| formula | space group | case | functional | remark | formation energy [eV/atom] | expt. |
|---|---|---|---|---|---|---|
| GaB2Al3P6 | P31m | - | LDA | doubtful: it includes the strain energy of another functional's geometry | -0.4 | - |
| hexagonal ScAuGe (scandium gold germanide) | P63mc, #186 | - | PET-MAD-S 1.6 (machine-learned potential) | - | -0.8 | - |
| monoclinic Nb4AsP3 | Cc, #9 | Cc site ordering, fraction of unlike pairs = 50% | PET-MAD-S 1.6 (machine-learned potential) | - | -1.0 | - |
| monoclinic Cs4Cr2O5 (cesium chromium oxide) | C2/c, #15 | - | PBE+U | - | -1.8 | - |
| Pb2Zr2Se3Te3 | Amm2 | - | r2SCAN+rVV10 | doubtful: it includes the strain energy of another functional's geometry | -0.8 | - |
| cubic Sr4Bi3 intermetallic | I-43d, #220 | - | PBEsol | doubtful: it includes the strain energy of another functional's geometry | -0.9 | - |
| triclinic Si3GeN4SeO | P1, #1 | P1 site ordering, fraction of unlike pairs = 42% | r2SCAN | doubtful: it includes the strain energy of another functional's geometry | -1.1 | - |
| tetragonal FeSr2TeO6 | I4/m, #87 | - | r2SCAN | doubtful: it includes the strain energy of another functional's geometry | -2.2 | - |
| trigonal LaLi3PSb | P3m1, #156 | - | PW91 | doubtful: it includes the strain energy of another functional's geometry | -1.0 | - |
| monoclinic ScHO2 | P21/m, #11 | - | rev-vdW-DF2 | - | -2.7 | ScHO2 (orthorhombic): formation enthalpy = -1093.3 kJ/mol (298 K) |
| Bi2Te3-type In2Te3 | R-3m | - | MACE-MPA-0 (machine-learned potential) | doubtful: it includes the strain energy of another functional's geometry | -0.3 | In2Te3 (F-43m): formation enthalpy = -47 kcal/mol, or -0.408 eV/atom (298 K) |
| trigonal Al3As2Sb | P3m1, #156 | - | r2SCAN+D3(BJ) | - | -0.4 | - |
| tetragonal Sr2ZrNbO6 (strontium zirconium niobium oxide) | P4/mmm, #123 | - | WC | doubtful: it includes the strain energy of another functional's geometry | -3.3 | - |
| orthorhombic MgCd2HgSe4 (magnesium cadmium mercury selenide) | Pmm2, #25 | - | PBE | - | -0.7 | - |
| W4S3Se5 | Cm | Cm order with 45% unlike pairs | PBE+D3(BJ) | - | -0.7 | - |
| tetragonal Cd6RuPtC2 (cadmium ruthenium platinum carbide) | P4/mmm, #123 | - | PBE | doubtful: it includes the strain energy of another functional's geometry | 0.9 | - |